Calculated properties

monoclinic Sb₄SeTe₅ (C2/m, No. 12); PBE+D3(BJ); shear modulus (VRH average): 25.16 GPa; Hill-averaged Young's modulus: 62.24 GPa; Poisson's ratio νH in the Hill approximation: 0.237; longitudinal wave velocity of the polycrystalline aggregate: 3.341 km s⁻¹; transverse wave speed cT in a polycrystalline solid: 1.962 km s⁻¹; ΘD (elastic): 207.1 K
2H-GaP; BLYP; shear modulus (VRH average): 48.83 GPa; Hill-averaged Young's modulus: 117.0 GPa; elastic tensor component C11: 135.9 GPa; elastic tensor component C12: 35.99 GPa; elastic tensor component C13: 20.67 GPa [experiment: GaP (F-43m): Young's modulus = 140 GPa; GaP (zincblende, F-43m): shear modulus = 58 GPa (isotropic polycrystal average)]